Calculated properties

Compound  Symmetry  System  Theory  Remark  Result
180° domain wall on the (21-30) plane in wurtzite ZnO  -  IDB*-type boundary kinked every 2½ cells, advancing by displacement of its kinks, biaxially strained by -2% in the plane normal to the polar axis  HSE06 on r2SCAN+rVV10 geometries  not checked against measurements  wall energy 182.5 mJ/m²; barrier for the whole wall to move one step 110.6 mJ/m²
Nb2C  P-3m1  r2SCAN structure  r2SCAN + Boltzmann transport with a constant mean free path  this method missed its lab check; the lattice has imaginary phonons at 295 K in one or more functionals  apparent carrier density from the size of the mean Hall coefficient at 295 K 0.350 ×10²² cm⁻³; Hall mobility at 295 K per nm of mean free path 7.09 cm²/(V s)
gas-phase reaction Ga(Me-amd)3 + H2O → Ga(OH)(Me-amd)2 + HMe-amd  -  Me-amd: N,N'-dimethylacetamidinato  PBE0-D3(BJ)  not checked against measurements; the saddle lies below the separated products; the reactants first form a complex; the barrier from the reactants' complex may be much higher  activation enthalpy at 298 K (one step, from separated reactants) -57.6 kJ/mol; activation entropy at 298 K and 1 bar (one step, from separated reactants) -210 J/(mol K)
elementary step *CH3CH2CH → *CH3CH2C + *H over Sc/Si-terminated ScSi(010) (lattice parameters ordered c < a < b)  -  -  harmonic transition-state theory on RPBE//rev-vdW-DF2  the program warned about an electronic state  log10 of the forward rate constant in s⁻¹ (200 °C) 4.8; log10 of the forward rate constant in s⁻¹ (300 °C) 6.4; log10 of the forward rate constant in s⁻¹ (400 °C) 7.4; log10 of the backward rate constant in s⁻¹ (300 °C, per site at unit coverages) 4.0
aqueous Si(NH2)3-NHSi(CH3)3 + HF + H3O⁺ reaction (Si–N cleavage, SiCN cluster model)  -  with 3 extra water molecules treated explicitly, 1 mol L⁻¹ preassembled etchant, via an associative pathway  ωB97M-V/SMD//B3LYP-D4  this method missed its lab check  electronic energy of the product complex relative to the separated reactants -286.6 kJ/mol
alpha-Al2O3  R-3c  H at an interstitial site adjacent to a Zn-on-Al substitution (H_i–Zn_Al), C1 geometry, q = 0  RPBE at r2SCAN's lattice  -  bond length H-O (at the defect) 1.000 Å; distance H···O (to the nearest acceptor that the defect's H faces) 1.724 Å
freestanding HfO2 membrane with (001) faces and 8 cation layers, derived from the tetragonal P42/nmc polymorph  -  3.6 x 3.6 x 5.2 Å reference cell for hkl, uncovered surfaces  one-shot HSE06 on r2SCAN+rVV10 orbitals and geometries  not checked against measurements  surface energy (mean of both faces) 1.34 J/m2; energy relative to the bulk monoclinic (P21/c) phase 420.4 meV per cation; energy of the crystal that it was cut from relative to the bulk monoclinic (P21/c) phase 155.5 meV per cation
wurtzite AlN  -  Se-on-N substitution (SeN), defect charge +1, conc. 1E20 cm-3, w/o free-carrier scattering, directional avg.  HSE06 (partly with r2SCAN force constants) + T-matrix and Boltzmann transport  the same calculation in r2SCAN missed its lab check on dopants that give free carriers; the defect's scattering is probably a little low  lattice thermal conductivity at 300 K (with only the defect's force-constant change) 203 W/(m K)
NH3* + Cl* → NH2* + HCl* on Rh(111) (6.0 Cl/nm² precoverage)  -  lateral cell area: 1.01 nm²  harmonic transition-state theory on rev-vdW-DF2  this method missed its lab check on clean surfaces' barriers  log10 of the forward rate constant in s⁻¹ (200 °C, per site at unit coverages) -7.0; log10 of the forward rate constant in s⁻¹ (300 °C, per site at unit coverages) -3.7; log10 of the forward rate constant in s⁻¹ (400 °C, per site at unit coverages) -1.3; log10 of the backward rate constant in s⁻¹ (300 °C, per site at unit coverages) 7.7
Y single atom + V_S(top) in free-standing 1T-PtS2 monolayer  -  at its adsorption site for approach from above  r2SCAN+rVV10  this method missed its lab check  height above the sheet's mid-plane 1.66 Å
initially unpassivated GaAs(110) with chlorine adsorbed to an areal density of 3.0 atoms/nm²  -  reaction 1/2 Cl2(g) → Cl(surface), A = 1.35 nm² per surface cell  RPBE//r2SCAN+rVV10  r2SCAN+rVV10 missed its lab check on metals; a rebuilt layer, which a real surface needn't reach  mean reaction energy (from zero up to this coverage) -1.46 eV; mean reaction energy (from 1.5 per nm² up to this coverage) -1.64 eV
Si(001) 2×1 surface with the first layer replaced by Ge, without co-adsorbates  -  reaction Ge2H5* → GeH2* + GeH3* (decomposition of an adsorbed fragment; the group's GeH3 moves to a surface Ge atom that is three or more bonds from its site, and its Ge atom bonds to a surface Ge atom that is bonded to its site) at the two atoms of one dimer (Ge-Ge2H5 and Ge-H), lateral cell area of 2.36 nm²  rev-vdW-DF2//r2SCAN+rVV10  not checked against measurements; other bonds change too  reaction energy -0.62 eV